Crystal & Symmetry & Functional & Formation energy [eV/atom] \\
\hline
PdMgF6 & P-31c & DFT (r2SCAN) & -2.4 \\
CrCaRbO4 & P2_1/m & r²SCAN+U & -2.4 \\
Al4Y10Ge11 & C2/m & DFT (r2SCAN) & -0.8 \\
C12H20AuF6N4Sb & P-1 & r²SCAN+rVV10 & -0.5 \\
Bi2N2Se3 & P-1 & r²SCAN+rVV10 & -0.2 \\
InPdY4 & F-43m & DFT (r2SCAN) & -0.6 \\
TiHfSi2 & P2_1/m & DFT (r2SCAN) & -0.8 \\
Ba2CmTiO6 & Fm-3m & DFT (r2SCAN) & -3.2 \\
Al3InSr4 & Pmm2 & DFT (r2SCAN) & -0.3 \\
Pt5Mn & P4/mmm & DFT (r2SCAN) & -0.3 \\
C12H10CrO3S & P2_1 & r²SCAN+rVV10 & -0.2 \\
C10H8Br4Cu2S8 & P21/c & r²SCAN+rVV10 & 0.0 \\